Simulation summary

BaSr5S2Se4 [#8]; Hartree-Fock (remark: doubtful: it includes the strain energy of another functional's geometry); energy of mixing from Ba3SSe2 and Sr3SSe2 in the P-3m1 structure 10.06 meV/atom